Within r2SCAN, a substitutional Ag atom in osmium [P6_3/mmc] (remark: not checked against measurements) is found to have a solution energy (against bulk Ag) of 2.70 eV.
A Pd interstitial in niobium diboride [P6/mmm] was studied in optB86b-vdW on r2SCAN geometries (remark: not checked against measurements; it pushes an atom of B off its site), where its solution energy (against bulk Pd) equals 6.72 eV.
Ca interstitial in a-La2O3 (q = +2, EF = Eg/2 above the VBM, average of the lowest-energy sites of all cells) was studied in r2SCAN+rVV10 on r2SCAN geometries (remark: not checked against measurements; a learned potential made the glass; the glass settled further in some cells), where its solution energy (against bulk Ca) equals -3.80 eV and its solution energy (against a free Ca atom) equals -6.04 eV.
The V_C–O complex in ditantalum carbide [P-3m1] (O coordinated by 6 Ta, vacancy formation energy included, O from H2O releasing H2, removed C referenced to elemental C) was studied in RPBE on rescaled r2SCAN geometries (remark: not checked against measurements), where its solution energy (without zero-point energy) equals 1.63 eV and its solution energy (with zero-point energy from r2SCAN) equals 1.41 eV.
One N2 molecule in ZrSiO4 in non-crystalline form (min.-energy site, 1 cell, d(center–nearest atom) = 2.25 Å in pristine glass, min. contact d(N···O) = 2.49 Å) was studied in r2SCAN+rVV10 (remark: not checked against measurements; a learned potential made the glass), where its solution energy (from the free gas, negative if bound) equals 0.26 eV and its zero-point correction to the solution energy equals 0.07 eV.
The V_W–F complex in tungsten silicide [I4/mmm] (F coordination: 1 Si, incl. E_f(V_W) vs. elemental W, F source: F2 gas) was studied in r2SCAN (remark: not checked against measurements; vacancy energies converge slowly with the cell's size in this crystal), where its solution energy (without zero-point energy) equals 1.48 eV and its solution energy (with zero-point energy) equals 1.51 eV.
Within r2SCAN, the V_Si–He complex in rhodium monosilicide [Pnma] (He coordination: 4 Rh, includes vacancy creation, reference states: gaseous He, pure element for removed Si) (remark: not checked against measurements) is found to have a solution energy (without zero-point energy) of 4.35 eV and a solution energy (with zero-point energy) of 4.42 eV.
Hf on Al's site in Al [Fm-3m] was studied in r2SCAN (remark: not checked against measurements), where its solution energy (against bulk Hf) equals -0.90 eV.